Simulation summary

crystal  space group  case  functional  remark  isotropic ¹⁴N hyperfine coupling a [MHz]  axial ¹⁴N hyperfine coupling b (A∥ = a + 2b) [MHz]
BN  F-43m  C on B's site next to Mg on B's site, charge -1, spin 1/2, about C1 symmetry, nucleus: N with 3 B at 1.49 to 1.50 Å, 2.09 Å from the atom with the most spin  r2SCAN on HSE06 geometries  this charge is never the stable one; in a test radical the isotropic part was over 25% off the all-electron value  73.8  9.56